1. Pm3̄m Pd₃Sn (111) on a Fm3̄m Cu (111) substrate, coincidence cell 2: r2SCAN+rVV10 work of separation 2.91 J/m², shortest distance across 2.44 Å, contact potential -0.273 eV
2. ThCuAs₂ (112) surface (space group P4/nmm): r²SCAN work function 4.0 eV
3. Fm3̄m Au (111) on a P6₃/mmc CuS (0001) substrate: r2SCAN+rVV10 shortest distance across 2.59 Å
4. Pmc2₁ ScAlN₂ (110) [wurtzite (10-10)] on a P4/nmm LaSF (101) substrate, coincidence cell 3: r2SCAN+rVV10 work of separation 1.16 J/m², shortest distance across 1.88 Å, interface dipole -0.780 eV
5. YOBr/GeI₂ van der Waals heterostructure: r2SCAN+rVV10 with HSE06 band edges (remark: this method failed a lab check: barrier for holes) hole barrier from the lower sheet into the upper 1.79 eV
6. Cu₃Au (111)/Y₂Si₂O₇ (111) (thortveitite structure) interface: r2SCAN+rVV10 (remark: this method failed a lab check: a work of adhesion's change between two substrates) work of separation 0.840 J/m², work of adhesion (at most twice the metal's surface energy) 0.839 J/m², contact angle 119 degrees
7. Pm3̄m YZn (100) on a Pbcn Mo₂C (111) substrate: r2SCAN+rVV10 work of separation 3.74 J/m², shortest distance across 2.05 Å, contact potential 0.245 eV
8. I4/mmm In (101) on a P3̄m1 Co₂AlSi₂ (0001) substrate: r2SCAN+rVV10 work of separation 1.61 J/m², shortest distance across 2.67 Å, contact potential -1.14 eV
9. R-3 BiI3(0001) on P-3m1 SrMg2N2(0001): r2SCAN+rVV10 work of separation 0.356 J/m², shortest distance across 3.07 Å, interface dipole 0.576 eV
10. Pm3̄m LaPd₃ (111)/R3̄m Sr₃P₂O₈ (0001): r2SCAN+rVV10 with HSE06 band edges (remark: this method failed a lab check: a barrier's change between two metals on one substrate) electron barrier 3.97 eV, hole barrier 3.57 eV
11. Fm-3m CaTe(100) on Cmcm YBO3(100): r2SCAN+rVV10 with HSE06 band edges valence offset (film less substrate) 4.06 eV, conduction offset (film less substrate) -1.03 eV
12. P63/mmc Dy(10-10) on P-3m1 SrMg2Sb2(10-11): r2SCAN+rVV10 with HSE06 band edges (remark: this method failed a lab check: a barrier's change between two metals on one substrate; 4f levels left out) electron barrier 0.269 eV, hole barrier 1.03 eV
13. R3̄m LiCoO₂ (0001) on top of P6₃/mmc LiNbO₂ (0001): r2SCAN+rVV10 with HSE06 band edges valence offset (film less substrate) -2.72 eV, conduction offset (film less substrate) -0.824 eV
14. P4/nmm BiOF (001) on top of F4̄3m BAs (110): r2SCAN+rVV10 with HSE06 band edges valence offset (film less substrate) -3.52 eV, conduction offset (film less substrate) -1.07 eV
15. Fm3̄m Al (100) on a Cmcm Ta₃N₅ (023) substrate: r2SCAN+rVV10 shortest distance across 1.82 Å, interface dipole -0.322 eV
16. P6₃/mmc Ru (101̄0)/P4/nmm SrTiN₂ (001): r2SCAN+rVV10 with HSE06 band edges (remark: this method failed a lab check: a barrier's change between two metals on one substrate) electron barrier 0.213 eV, hole barrier 1.70 eV